First-principles data

1. FeCo2Ga3 in P4/mmm: GGA-PBEsol magnetization M 0.03 μ_B/atom
2. gamma-silicon nitride, uniaxially strained by +0.8% along [110]: r2SCAN0 computed bandgap energy 5.81 eV; vs experimental value: unstrained Si3N4 (γ, spinel, Fd-3m): band gap = 5.05 eV (direct)
3. orthorhombic potassium lead iodide K2PbI4 in #74: HSE computed lowest direct band-gap energy E_dir 1.830 eV, directionally averaged hole effective mass (harmonic mean) 1.756 m₀
4. Pt3Rh3Al2 in Pmmm: PET-OMat-S (machine-learned potential) incompressibility 215 GPa
5. monoclinic C1 Cr1 Hf1 N1 in #14: GGA-PBEsol (remark: doubtful: it relaxed to a cell whose proportions differ from the given one's by over 8%) magnetization M 0.25 μ_B/atom
6. Zr4Ir2Co in R-3m: PET-OMat-S (machine-learned potential) wavenumber of the lowest-lying optical phonon at the Brillouin zone centre (negative if imaginary) 76.53 cm^-1
7. monoclinic Br4 Cl2 Cs1 Li1 Te1 in #5: GLLB-SC (remark: doubtful) directionally averaged hole effective mass (harmonic mean) 5.614 m₀
8. Pb3P2Se6 in P-3, -1% uniaxial strain along [1-100]: GGA-PBEsol computed bandgap energy 0.54 eV